DFT results

When Ag2CdCl4 (C2/m) (lattice parameters set to K2CdCl4 values) is calculated with r²SCAN (remark: doubtful), the reciprocal of the direction-averaged inverse hole effective mass is 1.095 m0.
When C3H5ClN2Se (P21/c) is calculated with r²SCAN+D3(BJ) (remark: doubtful), the reciprocal of the direction-averaged inverse hole effective mass is 3.540 m0.
When BaPd2S4 (P21/m) is calculated with r²SCAN (remark: doubtful), the reciprocal of the direction-averaged inverse hole effective mass is 1.938 m0.
We ran GGA-PBEsol on SrBi2TiO6 (R3) (at a pressure of 6 GPa) and found that its reciprocal of the direction-averaged inverse hole effective mass is 2.371 m0.
When TaNbI6Br2 (C2) (+1.5% uniaxial strain along [010]) is calculated with HSE06+D3 (remark: doubtful), the reciprocal of the direction-averaged inverse hole effective mass is 0.803 m0.
When Tl6OSe2 (P-3m1) is calculated with MVS, the reciprocal of the direction-averaged inverse hole effective mass is 0.553 m0.
When calcium titanate-type MgAl2O4 is calculated with PBEsol+D3 (remark: doubtful), the reciprocal of the direction-averaged inverse hole effective mass is 1.144 m0.
We ran optB88-vdW on Rb6H4ClF (C2/m) (on the lattice of K6H4ClF) (remark: doubtful) and found that its reciprocal of the direction-averaged inverse hole effective mass is 1.605 m0.
We ran r²SCAN on Ca2Nb2O7 (C2/m) (+1% biaxial strain in the (001) plane) (remark: doubtful) and found that its reciprocal of the direction-averaged inverse hole effective mass is 2.343 m0.
When CH7N7O4 (Pc) (biaxially strained by -3% in the (001) plane, cell otherwise fixed) is calculated with LDA (remark: doubtful), the reciprocal of the direction-averaged inverse hole effective mass is 3.689 m0.
When AgYF4 (P4/mmm) is calculated with GGA-PBEsol (remark: doubtful), the reciprocal of the direction-averaged inverse hole effective mass is 7.588 m0.
When AuTaF6 (R-3) is calculated with GGA-PBEsol (remark: doubtful: it relaxed to a cell whose proportions differ from the given one's by over 8%), the reciprocal of the direction-averaged inverse hole effective mass is 2.361 m0.
We ran GGA-PBEsol on LiAlO2 (P63/mmc) (at a pressure of 8 GPa) and found that its reciprocal of the direction-averaged inverse hole effective mass is 1.228 m0.
When Cu3TaS3Te (R3m) (+2% uniaxial deformation along [1-100]) is calculated with GGA-PBEsol, the reciprocal of the direction-averaged inverse hole effective mass is 0.589 m0, the strain energy Es is 1.498 meV per atom and the uniaxial stress (tension positive) is 1.187 GPa.
We ran rev-vdW-DF2 on Sn2GeS6 (R-3) and found that its reciprocal of the direction-averaged inverse hole effective mass is 0.996 m0.
We ran LDA on C4H8N3O4As (P1) (remark: doubtful) and found that its reciprocal of the direction-averaged inverse hole effective mass is 4.511 m0.
When I2Br (C2) (-0.5% uniaxial deformation along [100]) is calculated with GLLB-SC (remark: doubtful), the reciprocal of the direction-averaged inverse hole effective mass is 1.023 m0.
We ran GGA-PBEsol on a 2D sheet of ScSb3Se4Te2 (+2% in-plane uniaxial strain perpendicular to the shortest lattice vector) and found that its reciprocal of the direction-averaged inverse hole effective mass is 0.505 m0, its strain energy Es is 2.076 meV per atom and its uniaxial membrane stress (negative in compression) is 1.197 N/m.
As measured, ZnS (phase not stated) has a hole mass of 0.58 m_e (300 K, zincblende and wurtzite not distinguished) and a shear modulus of 33 GPa (ceramic, 293 K, polycrystal average computed from measured single-crystal data). As measured, ZnS (zinc blende, F-43m) has a Young's modulus of 74.5 GPa. When 9R-ZnS (R3m) is calculated with WC, the reciprocal of the direction-averaged inverse hole effective mass is 0.401 m0, the G_VRH is 29.06 GPa, the VRH Young's modulus is 76.77 GPa, the elastic constant C11 is 113.3 GPa and the elastic constant C12 is 53.34 GPa.
We ran r²SCAN+rVV10 on HgMnCl6 (C2/m) and found that its reciprocal of the direction-averaged inverse hole effective mass is 1.066 m0 and its largest local spin magnetic moment μ_spin is 3.061 μB.
When chalcopyrite-type CuPN2 is calculated with GGA-PBEsol, the reciprocal of the direction-averaged inverse hole effective mass is 1.742 m0, the G_VRH is 104.4 GPa, the VRH Young's modulus is 271.4 GPa, the elastic constant C11 is 313.3 GPa and the elastic constant C12 is 165.5 GPa.
When BaSrInVO6 (F-43m) is calculated with TM (remark: doubtful), the reciprocal of the direction-averaged inverse hole effective mass is 1.261 m0.
When ordered As2Te1.5S1.5 (Cm) ((001) plane strained biaxially by -1.2%) is calculated with rev-vdW-DF2 (remark: doubtful), the reciprocal of the direction-averaged inverse hole effective mass is 0.804 m0.
When La2Bi4O9 (C2) is calculated with GGA-PBEsol, the reciprocal of the direction-averaged inverse hole effective mass is 1.988 m0.
We ran HSE on ThTeF2 (Pmmn) (remark: doubtful) and found that its reciprocal of the direction-averaged inverse hole effective mass is 0.489 m0.
We ran rev-vdW-DF2 on Ga6Al2Se5S3 (P3m1) and found that its reciprocal of the direction-averaged inverse hole effective mass is 0.388 m0.
We ran vdW-DF2 on C10O10Re2 (C2/c) (remark: doubtful) and found that its reciprocal of the direction-averaged inverse hole effective mass is 3.863 m0.
We ran r²SCAN on BaSrHf2O6 (R3m) (lattice parameters set to BaSrTi2O6 values) (remark: doubtful) and found that its reciprocal of the direction-averaged inverse hole effective mass is 1.145 m0.
When Cd2Sn3S3Se2 (R-3m) is calculated with r²SCAN, the reciprocal of the direction-averaged inverse hole effective mass is 0.348 m0.
We ran GGA-PBEsol on stannite Cu2ZnGeS4 (I-42m) (+3% uniaxial strain along [001]) and found that its reciprocal of the direction-averaged inverse hole effective mass is 0.236 m0, its median energy of optical excitations is 3.931 eV, its strain energy Es is 3.065 meV per atom and its uniaxial stress (tension positive) is 1.884 GPa.
When C12H12N2Te2 (P-1) (+2.4% uniaxial strain along [001], other dimensions held) is calculated with r²SCAN+D3(BJ) (remark: doubtful), the reciprocal of the direction-averaged inverse hole effective mass is 1.413 m0.
We ran GGA-PBEsol on As2SnTeSe4 (P1) (remark: doubtful) and found that its reciprocal of the direction-averaged inverse hole effective mass is 0.480 m0.